First-principles data

Compound; System; Method; Remark; Shortest Co–Si bond length [Å]; Maximum Co–Si bond length [Å]; Co(surface)-S(adsorbate) bond distance [Å]
CoSi2(111) (bare, Si-Co-Si termination); "surface Co atom (bonded to 7 Si, and to S of the adsorbate; 0.4 Å below the adsorbate-free surface's top heavy atom) beside reacted SF4 (split into FS (on Co and Si) and 3 × F (on Si)), coverage 0.91 per nm²"; r²SCAN+rVV10; other products may be lower; 2.25; 2.50; 2.18